Q: What does DFT-HSE06 give for Cd₅GeCl₁₂ [C2/m]?
A: The calculated band gap is 3.97 eV.